Simulation summary

r²SCAN+rVV10 gives the etch step *ReCl3 + *Cl → ReCl4(g) (the Re is an adatom, and takes Cl from the terrace) on Re(0001) whose terrace holds 1.0 Cl atoms per nm² (simulation cell with a 1.05 nm² cross-section parallel to the surface) a Re-Cl separation at the saddle point (bond formed in the reaction) of 2.70 angstrom, a r‡(Re-Cl), shorter of two cleaved bonds of 2.80 angstrom, a Re-Cl interatomic distance at the saddle point, longer of two bonds the reaction breaks of 3.98 angstrom and an ω_imag at the TS, lower bound on its absolute value of 37 cm-1.